1. the gas-phase dissociative electron attachment e⁻ + Al(CH2tBu)Cl2 → AlCl2⁻ + CH2tBu: r2SCAN-D4//ωB97X-D3(BJ) (remark: not checked against measurements) thermochemical threshold energy at 0 K 1.05 eV
2. gas-phase DEA reaction IrO2H + e⁻ → IrO2⁻ + H: B2GP-PLYP-D3(BJ)//ωB97X-D3(BJ) (remark: not checked against measurements) thermochemical threshold energy at 0 K 0.04 eV